First-principles data

We ran r2SCAN+rVV10 shifted to the HSE06 gap on SCl2 (space group P212121) and found that its refractive index at 589 nm for light polarized along a is 1.83, its n_b(589 nm) is 2.24 and its n_c(589 nm) is 2.25. We ran r2SCAN+rVV10 on Cs2TiCl2F4 (space group C2/m, monoclinic) and found that its heat of formation is -3.10 eV atom⁻¹. When Au7Zn2 (space group P-3m1, trigonal) is calculated with r²SCAN, the ħω_p is 8.03 eV, the v_F,rms is 12.2 ×10⁵ m/s, the resistivity–mean free path product (ρλ) is 9.51 ×10⁻¹⁶ Ω m², the min. plasma freq. is 7.17 eV, the maximum Drude plasma frequency is 8.43 eV and the ρ_0λ along the best axis is 8.85 ×10⁻¹⁶ Ω m². We ran r2SCAN+rVV10 on Rb2USnS4 (space group P2/m, monoclinic) and found that its calculated smallest direct band-gap energy E_g,dir is 0.94 eV and its calculated E_g (with SOC) is 0.67 eV. When NiAgBi2 (space group P-3m1, trigonal) is calculated with r²SCAN, the L* is 82, the colour parameter a* is 2, the color parameter b* is -1 and the CIELAB chroma C* is 2. When Ca2Pt3Ge2 (space group C2/m, monoclinic) is calculated with r²SCAN (remark: metallic, and in good metals electrons carry most of the heat), the bulk modulus divided by modulus of rigidity is 2.38, the compressional wave velocity is 3.78 km/s, the transverse sound velocity is 1.96 km/s, the average speed of sound is 2.19 km/s, the Debye temperature is 244 K and the minimum lattice contribution to the thermal conductivity is 0.60 W/m·K. We ran r²SCAN on Er2ReC2 (space group Pnma, orthorhombic) and found that its Re ε_r at 633 nm wavelength is 6.0 and its dielectric loss factor ε″ at 633 nm wavelength is 14. We ran r2SCAN + spin-orbit coupling on VFe2Ni5 (space group Fmm2) and found that its spin-only magnetisation is 0.88 T. We ran r2SCAN+rVV10 on Cs2TiTeS2 (space group Cmcm, orthorhombic) and found that its shortest Ti–S bond length is 2.39 Å, its shortest Ti–Te bond length is 2.61 Å and its shortest Cs–S bond length is 3.50 Å. When LiTl3Sb2S6 (space group C2/m, monoclinic) is calculated with HSE06, the calculated band gap is 0.00 eV. When MnNbSe4 (space group P2/m, monoclinic) is calculated with r2SCAN+rVV10, the PDOS(E_F) of manganese 3d orbitals per eV per atom of Mn is 0.29, the PDOS(E_F) of niobium 4d orbitals per eV per atom of Nb is 0.74 and the PDOS(E_F) of selenium 4p orbitals per eV per atom of Se is 0.25. We ran r²SCAN on ZrFe5Al7 (space group Imm2, orthorhombic) and found that its average volume per atom is 14.0 Å³ per atom. We ran r²SCAN on YScGe2 (space group Pmc2_1, orthorhombic) and found that its Re ε_r at 633 nm wavelength is 8.7 and its dielectric loss factor ε″ at 633 nm wavelength is 14. When Rh8Pt (space group I4/mmm, tetragonal) is calculated with r²SCAN (remark: metallic, and in good metals electrons carry most of the heat), the bulk modulus divided by modulus of rigidity is 1.81, the compressional wave velocity is 6.02 km/s, the transverse sound velocity is 3.40 km/s, the average speed of sound is 3.78 km/s, the Debye temperature is 468 K and the minimum lattice contribution to the thermal conductivity is 1.2 W/m·K. When GeAs2O7 (space group P-1) is calculated with GW (G0W0@r2SCAN), the calculated smallest direct band-gap energy E_g,dir is 5.95 eV, the QP renormalization factor Z_VBM is 0.78, the quasi-particle pole strength at the conduction band bottom is 0.83, the calculated E_g (with SOC) is 5.87 eV and the calculated E_g^dir (with SOC) is 5.95 eV. We ran r²SCAN on CaScPd2Al4 (space group Amm2) and found that its hyperbolic bandwidth is 0.00 eV and its ⟨ε_2^inter⟩ (800–2500 nm) is 32.